DFT results

[r²SCAN] BaZn4Sn3 (P4/mmm, tetragonal): Zn–Zn nearest-neighbor distance = 2.72 Å, Zn–Sn nearest-neighbor distance = 2.74 Å, Ba–Zn nearest-neighbor distance = 3.64 Å
[r²SCAN+rVV10] La3IrSb (Pnma, orthorhombic): La–Ir nearest-neighbor distance = 2.61 Å, La–Sb nearest-neighbor distance = 3.37 Å
[r²SCAN] W3CrP8 (Cm, monoclinic): P–P nearest-neighbor distance = 2.18 Å, Cr–P nearest-neighbor distance = 2.37 Å, W–P nearest-neighbor distance = 2.46 Å
[r²SCAN] CeCoSiN (P4/nmm, tetragonal): Si–N nearest-neighbor distance = 1.79 Å, Co–Si nearest-neighbor distance = 2.22 Å, Ce–N nearest-neighbor distance = 2.38 Å
[r²SCAN] Ca4AmN5 (I4/m, tetragonal): Am–N nearest-neighbor distance = 2.09 Å, Ca–N nearest-neighbor distance = 2.42 Å
[r²SCAN+rVV10] Na4ScPa3Te8 (R-3m, rhombohedral): Sc–Te nearest-neighbor distance = 2.99 Å, Pa–Te nearest-neighbor distance = 3.12 Å, Na–Te nearest-neighbor distance = 3.15 Å
[r²SCAN+rVV10] Cs2RuBr5Cl (I4mm): Ru–Cl nearest-neighbor distance = 2.32 Å, Ru–Br nearest-neighbor distance = 2.47 Å, Cs–Br nearest-neighbor distance = 3.70 Å
[r²SCAN+rVV10] Y4CCl6 (Pbam): Y–C nearest-neighbor distance = 2.44 Å, Y–Cl nearest-neighbor distance = 2.71 Å
[r²SCAN] La2ScGe2 (P4/mbm, tetragonal): Ge–Ge nearest-neighbor distance = 2.67 Å, Sc–Ge nearest-neighbor distance = 3.00 Å, La–Ge nearest-neighbor distance = 3.13 Å
[r²SCAN] Ni3Cu4Zn (C2/m, monoclinic): Cu–Cu nearest-neighbor distance = 2.48 Å, Ni–Ni nearest-neighbor distance = 2.48 Å, Ni–Zn nearest-neighbor distance = 2.48 Å
[r²SCAN+rVV10] Na2MgSn2Se6 (C2/m, monoclinic): Sn–Se nearest-neighbor distance = 2.68 Å, Mg–Se nearest-neighbor distance = 2.74 Å, Na–Se nearest-neighbor distance = 2.95 Å
[r²SCAN] V2Ni9Pd (P4/mmm): V–Ni nearest-neighbor distance = 2.40 Å, Ni–Ni nearest-neighbor distance = 2.46 Å, Ni–Pd nearest-neighbor distance = 2.51 Å
[r²SCAN+rVV10] LiSrGdSe3 (C2/m): Li–Se nearest-neighbor distance = 2.60 Å, Gd–Se nearest-neighbor distance = 2.85 Å, Sr–Se nearest-neighbor distance = 3.09 Å
[r²SCAN] Zr2CoAl3 (R-3m, rhombohedral): Co–Al nearest-neighbor distance = 2.59 Å, Zr–Al nearest-neighbor distance = 3.01 Å
[r²SCAN] RuIrF6 (R-3, rhombohedral): Ru–F nearest-neighbor distance = 2.00 Å, Ir–F nearest-neighbor distance = 2.01 Å
[r²SCAN] Sc5MgCu4 (P4/mmm, tetragonal): Sc–Cu nearest-neighbor distance = 2.76 Å, Mg–Mg nearest-neighbor distance = 3.24 Å